crystal & case & method & remark & ΔE$_{TS}$ relative to the clean surface (gas-phase reference for both) [eV] \\
\hline
MoCl$_{5}$* dissociation to MoCl$_{4}$* + Cl* on CH$_{3}$/Mo(110) with 7.1 CH$_{3}$ species/nm² & periodic surface cell of 1.12 square nanometres & r²SCAN+rVV10//rev-vdW-DF2 & the same calculation in rev-vdW-DF2 missed its lab check on clean surfaces' barriers; the layer rearranges into a higher form than its reference, and a lower one may exist; the clean surface's value is doubtful & 4.85 \\
reaction Ir(MeCp)(chd)* → Ir(cyclo[CH2CHCHCHCHCH])(MeCp)* + H* on Ir(111) precovered with 3.7 NH per nm² & 1.61 nm² cell, chd: 1,3-cyclohexadiene & rev-vdW-DF2 & this method missed its lab check on clean surfaces' barriers; the barrier may be too high, as the path starts above the reactants' lowest state; the layer rearranges into a higher form than its reference, and a lower one may exist; the search may have missed a lower arrangement of the layer; it binds differently on the clean surface & 1.06 \\